An O atom (neighbours Zn at 1.97 Å (which has 3 O), In at 2.16 Å (6 O), In at 2.22 Å (6 O), In at 2.34 Å (4 O); 2.93 Å from the defect) at an O vacancy with one H 4.1 Å away (charge 0; as H on metal; the missing O was bonded to 1 In, 1 Ga and 1 Zn; the metals nearest to the vacant site are In at 2.2 Å, Zn at 2.3 Å, In at 2.5 Å, Zn at 2.5 Å and Zn at 3.2 Å) in amorphous InGaZnO4 generated with a cooling rate of 3 K/ps was studied in LAK on r²SCAN geometries (remark: not checked against measurements; a learned potential made the glass; the structure isn't a minimum in HSE06; it may ionize in a larger cell; this form is never the stable one in HSE06), where its isotropic ¹⁷O hyperfine coupling equals -79.0 MHz, its principal ¹⁷O hyperfine value (smallest in size) equals -73.0 MHz, its principal ¹⁷O hyperfine value (middle in size) equals -73.0 MHz and its principal ¹⁷O hyperfine value (largest in size) equals -92.0 MHz.